DFT results

a free-standing (110) film of 4 cation layers cut from monoclinic (P21/c) Hf0.5Zr0.5O2, Hf and Zr in alternate planes, bare; r²SCAN+rVV10 (remark: not checked against measurements); surface energy (mean of both faces): 1.7 J/m^2; E_rel (reference: bulk monoclinic P21/c): 1029.0 meV per cation; bulk energy of the parent phase with respect to monoclinic P21/c bulk: 0.4 meV per cation; magnitude of the vacuum-level step across the film: 0.02 eV
free-standing (0001) film of 4 cation layers cut from layered hexagonal (P63/mmc) ZnO, indexed on a 3.4 × 3.4 × 4.4 Å cell, bare; r²SCAN+rVV10 (remark: not checked against measurements); surface energy (mean of both faces): 0.7 J/m^2; total energy with respect to the bulk wurtzite structure (space group P63mc): 339.1 meV per cation; energy of the crystal that it was cut from relative to the bulk wurtzite (P63mc) phase: 106.9 meV per cation; magnitude of the vacuum-level step across the film: 0.00 eV
isolated slab with 5 metal-atom layers built from bulk P21/c ZrO2 in the (111) orientation, at -1.5% biaxial strain, bare; LDA on r²SCAN+rVV10 geometries (remark: not checked against measurements); surface energy (mean of both faces, relative to the equally strained crystal): 1.5 J/m^2; E_rel (ref. bulk m-phase, P21/c, at zero strain): 438.6 meV per cation; parent-crystal energy at the film's strain, referenced to the bulk monoclinic P21/c phase at zero strain: -1.8 meV per cation; magnitude of the vacuum-level step across the film: 0.00 eV
(111)-oriented CuAl surface (C2/m, #12), outer planes as cut: Cu/Al/Al/Cu2 at depths of 0.0/0.7/0.8/1.1 Å, axes: 12.1 × 4.1 × 6.9 Å; r²SCAN+rVV10//rev-vdW-DF2 (remark: not checked against measurements); surface energy: 1.9 J/m^2
polar o-phase (Pca21) HfO2 (001) film with 3 layers of metal ions and vacuum on both sides, polar axis c, with 1 × (OH⁻ added on the positive face and H⁺ added on the negative face) per 26 Å² cell; HSE06 on r²SCAN+rVV10 geometries (remark: not checked against measurements); surface energy (mean of both faces, relative to the crystal and free H2O at 0 K): 1.3 J/m^2; energy measured from the monoclinic (P21/c) bulk and a reservoir of free H2O at 0 K: 759.7 meV per cation; bulk energy of the parent phase with respect to monoclinic P21/c bulk: 72.4 meV per cation; adsorption energy ΔE_ads of H2O on the bare slab, normalized per pair of surface charges added (negative if stabilizing): -3.299 eV
Cu (Fm-3m), (354) surface, unreconstructed, vicinal to (111); r²SCAN+rVV10 on rescaled PBEsol geometries (remark: not checked against measurements); surface energy: 2.0 J/m^2; vs observed: Cu (Fm-3m): mean surface energy = 1.67 J/m² (solid-vapour, used for boundary data at 1065 C)
a free-standing (11-20) film of 6 cation layers cut from α (corundum, R-3c) Al2O3, indexed on a 4.8 × 4.8 × 13.0 Å cell, bare; r²SCAN+rVV10 (remark: not checked against measurements); surface energy (mean of both faces): 2.5 J/m^2; energy relative to the bulk α (corundum, R-3c) phase: 468.3 meV per cation; magnitude of the vacuum-level step across the film: 0.00 eV
(10-11)-oriented VSi2 surface (P6222, #180), outer planes as cut: Si/VSi/V/VSi at depths of 0.0/0.5/1.1/1.7 Å; optB88-vdW//rev-vdW-DF2 (remark: not checked against measurements); surface energy (at mid-range chemical potentials): 2.2 J/m^2
(40-43)-oriented Ru surface (P63/mmc, #194), unreconstructed, terrace ending in a close pair of planes, vicinal to (10-11), second lowest-energy edge termination in PBEsol, whose least coordinated atom is Ru with 6 neighbours; r²SCAN+rVV10 on rescaled PBEsol geometries (remark: not checked against measurements; run without spin, though a magnetic state lies lower); surface energy: 3.8 J/m^2
(243)-oriented Rh surface (Fm-3m, #225), unreconstructed, vicinal to (111); LDA on rescaled PBEsol geometries (remark: not checked against measurements); surface energy: 3.0 J/m^2
isolated TiO2(001) slab of 6 cation layers cleaved from bulk anatase (I41/amd), 2×2 cell, with 1 × (O replaced by 2 F) on each face per 57 Å² cell; one-shot HSE06 on r²SCAN+rVV10 orbitals and geometries (remark: not checked against measurements); surface energy (mean of both faces, relative to the crystal and free HF and H2O at 0 K): 0.5 J/m^2; substitution energy per O replaced with 2 F, relative to the clean slab, with HF as reactant and H2O as by-product (negative if exothermic): -2.163 eV; change in ionization potential relative to the bare film (from the bulk VBM, averaged over both surfaces): 0.77 eV
(301)-oriented Pt2Si surface (I4/mmm, #139), outer planes as cut: Si/Pt/Pt/Si at depths of 0.0/0.3/1.0/1.3 Å, axes: 4.0 × 4.0 × 6.0 Å; r²SCAN+rVV10//rev-vdW-DF2 (remark: not checked against measurements); surface energy (at mid-range chemical potentials): 2.1 J/m^2
a free-standing (11-20) film of 10 cation layers cut from wurtzite (P63mc) AlN, with 3 HF taken up on each face per 27 Å² cell; PBEsol on r²SCAN+rVV10 geometries (remark: not checked against measurements); surface energy (mean of both faces, relative to the crystal and free HF at 0 K): -1.7 J/m^2; total energy referenced to the bulk P63mc wurtzite crystal and isolated HF molecules (T = 0 K): -284.7 meV per cation; integral adsorption energy per HF, starting from the uncovered film (negative for exothermic uptake): -2.307 eV